DFT results

* cubic TiNbRu₂ (Fm3̄m): DFT-r2SCAN lattice constant a 6.233 Å, density 9.408 g/cm³, mean distance to the nearest neighbour 2.699 Å, shortest distance between two atoms 2.699 Å
* monoclinic FeCo₃ (C2/c): MEAM (force field) lowest optical phonon at the zone centre (negative if imaginary) 107.7 cm⁻¹
* LaRhGe3 (I4mm), (100) surface, 8.8 Å film: PET-OMAD-S (machine-learned potential) surface energy 0.95 J/m²
* tetragonal CsPbIBr₂ (cesium lead iodide dibromide) (P4/mmm): DFT (LDA) hole mass (harmonic mean over directions) 0.145 m_e
* monoclinic LaLu₅ScAlO₁₂ (Cm): DFT-r2SCAN energy of formation -3.73 eV per atom
* monoclinic Mg₂Si₂AsP₃ (C2): DFT-PBEsol (remark: doubtful) mean electronic relative permittivity 9.238, long-wavelength refractive index (mean over directions) 3.039
* TaGa3 (I4/mmm): DFT-PBE density of states within about 0.2 eV of the Fermi level 0.223 states/eV per atom, mean Fermi velocity 4.433 10⁵ m/s
* cubic VCoSi (110) (F4̄3m), 5.7 Å thick layer: DFT (LDA) work function 4.72 eV
* monoclinic NbMoPt₄Si₆ (Pm), Zn incorporated on the Pt sublattice (ZnPt) (site 3 of 4), 1 in every 8 substituted: DFT-PBE density of states within about 0.4 eV of the Fermi level 0.216 states/eV per atom
* Cu2BrCl (P-4m2): HSEsol (remark: doubtful: it includes the strain energy of another functional's geometry) energy of mixing from CuCl and CuBr in the F-43m structure 4.451 meV/atom
* triclinic Li₄H₄SeSO₁₀ (P1): DFT-PBEsol mean electron mass 1.11 electron masses
* A-type yttrium(III) oxide (112̄0), 5.5 Å thick layer: r²SCAN+D3(BJ)-ATM electron affinity 1.33 eV [lab value: Y2O3 (Ia-3): electron affinity 1.84 eV]
* monoclinic Na₃LiNb₄O₁₂ (C2): MACE-MPA-0+D3(BJ) (machine-learned potential) volume 13.7 Å³ per atom
* tetragonal TaNbWC₃ (110) (I4mm), 8.8 Å thick layer: DFT-PBE work function 3.81 eV
* orthorhombic HfVSi₄ (Amm2): SevenNet-l3i5 (machine-learned potential) volume 14.8 Å³ per atom
* monoclinic HgAlInSe₄ (C2): DFT-PBEsol energy of mixing from HgIn2Se4 and HgAl2Se4 in the I-4 structure 0.760 meV/atom